Within r2SCAN, interstitial Br in rhombohedral LaAlO3 (R-3c) (in the lowest form on its migration path) (remark: rough, as the host's stress is far from linear; a rival form or path lies close; not checked against measurements) is found to have a lowest eigenvalue of the elastic dipole tensor in charge state -1, with the Fermi level at the VBM (positive for lattice expansion) of 25.0 eV, an elastic dipole P_mid (intermediate eigenvalue, positive for outward expansion of the crystal), charge -1, EF = VBM of 50.3 eV and a maximum eigenvalue of the elastic dipole tensor Pij for q = -1 and EF = E_VBM (positive = expansive) of 54.1 eV.